Y6IrO12 [R-3], (11-20) surface, ending in Y over O | r²SCAN | moment within spheres of topmost atoms (Ir) 1.11 μB
manganese(II) orthosilicate [Pnma, no. 62], (1 0 0)-oriented surface, top layer Mn, then 2 O | r²SCAN+U | moment within spheres of topmost atoms (Mn) 3.84 μB
V4SiSb2 [I4/mcm, no. 140], (1 0 1)-oriented surface, top layer V, then Sb | r²SCAN | moment within spheres of topmost atoms (V) 2.07 μB
WMnB [Pnma, no. 62], (1 0 0)-oriented surface, top layer B, then Mn | r²SCAN | moment within spheres of topmost atoms (Mn) 3.18 μB
cubic double perovskite Sr2CrTaO6, (1 1 0)-oriented surface, top layer half a plane of O, then Sr2CrTaO2 | r²SCAN+U | moment within spheres of topmost atoms (Cr) 2.19 μB
NiPd3 [P4/mmm, no. 123], (1 0 0)-oriented surface, top layer half a plane of Pd, then NiPd | r²SCAN | moment within spheres of topmost atoms (Pd) 0.32 μB | moment within spheres of topmost atoms (Ni) 1.18 μB
MnIr5 [P2/m], (10-1) surface, ending in half a plane of Mn over Ir | r²SCAN | moment within spheres of topmost atoms (Mn) 3.94 μB
YbSe2 [P4/nmm, no. 129], (1 1 1)-oriented surface, top layer Yb, then Se | r²SCAN | moment within spheres of topmost atoms (Yb) 0.51 μB
HfVGe [P4/nmm, no. 129], (1 0 0)-oriented surface, top layer HfVGe, then HfVGe | r²SCAN | moment within spheres of topmost atoms (V) 1.76 μB
Mn2Ge [P-62m, no. 189], (10-10)-oriented surface, top layer Mn, then Ge, Mn and Mn2Ge | r²SCAN | moment within spheres of topmost atoms (Mn) 3.74 μB
LaMoO4 [C2/c, no. 15], (0 1 0)-oriented surface, top layer 2 O, then La | r²SCAN+U | moment within spheres of topmost atoms (Mo) 0.45 μB
copper(II) tungstate [P-1, no. 2], (2 2 1)-oriented surface, top layer half a plane of O, then half a plane of O and CuO | r²SCAN | moment within spheres of topmost atoms (Cu) 0.61 μB